Compound	Space group	System	Method	Remark	Result
CaGa₄O₇(100) with a monoclinic Ga₂O₃(100) overlayer	-	-	r2SCAN+rVV10	-	W_sep 1.42 J/m²; shortest nearest-neighbor distance across the interface 1.92 angstrom; interface dipole (ID) -0.854 eV
HfTa5C4	C2/m	-	r²SCAN	-	formation energy -0.68 eV/atom
Si0.25Ge0.625Sn0.125/Si0.71875Ge0.28125 on Si0.75Ge0.25(001)	-	-	HSE06 with spin–orbit coupling	-	ΔEc (Si₀.₇₁₈₇₅Ge₀.₂₈₁₂₅ relative to Si₀.₂₅Ge₀.₆₂₅Sn₀.₁₂₅) -0.125 eV; ΔEv (Si₀.₂₅Ge₀.₆₂₅Sn₀.₁₂₅ relative to Si₀.₇₁₈₇₅Ge₀.₂₈₁₂₅) 0.754 eV; theoretical energy gap of Si₀.₂₅Ge₀.₆₂₅Sn₀.₁₂₅ 0.387 eV; theoretical energy gap of Si₀.₇₁₈₇₅Ge₀.₂₈₁₂₅ 1.02 eV
Rb2CaHf3O8	R-3m	partner: Ru(0001)	a learned potential, on a structure that it relaxed and DFT didn't	-	Wad on Ru(0001) (MLIP energies and geometry, not DFT-relaxed) 0.15 J/m²
MgSc₂S₄(110) with a NaCl(110) overlayer, lattice match 2	-	-	r2SCAN+rVV10	-	W_sep 0.644 J/m²; shortest nearest-neighbor distance across the interface 2.59 angstrom; interface dipole (ID) -0.522 eV
Fe(110) on HfGeO4(001) (scheelite structure)	-	-	r2SCAN+rVV10	-	film–substrate separation 1.22 angstrom
BiScHf₂O₈	P2, #3	-	r²SCAN	-	theoretical bandgap 2.18 eV
GaP(111)B with a Bi(0001) overlayer	-	-	r2SCAN+rVV10	-	shortest nearest-neighbor distance across the interface 2.69 angstrom; interface dipole (ID) -0.314 eV
Pt(100) deposited on Ba₂ZrO₄(001)	-	-	r2SCAN+rVV10 with HSE06 band edges	this method failed a lab check: a barrier's change between two metals on one substrate	n-SBH 1.70 eV; p-SBH 2.91 eV
AlGaN₂(010) [wurtzite (10-10)] with an Al₄CO₄(110) overlayer	-	-	r2SCAN+rVV10	-	W_sep 1.25 J/m²; shortest nearest-neighbor distance across the interface 1.89 angstrom; interface dipole (ID) 1.23 eV
cubic CdS(110) with an InTaO₄(110) overlayer	-	-	r2SCAN+rVV10	-	W_sep 0.516 J/m²; shortest nearest-neighbor distance across the interface 2.29 angstrom; interface dipole (ID) -0.0517 eV
Pm-3m FeCo(110) on P42/mnm SnO2(100)	-	-	r2SCAN+rVV10	-	shortest nearest-neighbor distance across the interface 1.89 angstrom; interface dipole (ID) -1.08 eV
Y₃CuGeS₇	P6₃, #173	-	r²SCAN	-	magnetic moment 0.00 μ_B/atom
α-W(110) deposited on MgS(100)	-	-	r2SCAN+rVV10 with HSE06 band edges	this method failed a lab check: a barrier's change between two metals on one substrate	n-SBH 0.541 eV; p-SBH 3.29 eV
SrF₂(111) with an Ac(111) overlayer	-	-	r2SCAN+rVV10	-	shortest nearest-neighbor distance across the interface 2.65 angstrom; interface dipole (ID) 1.47 eV
RbYS₂(11-20) with a Lu₂Si₂O₇(110) overlayer	-	-	r2SCAN+rVV10	-	W_sep 0.859 J/m²; shortest nearest-neighbor distance across the interface 2.29 angstrom; interface dipole (ID) 0.585 eV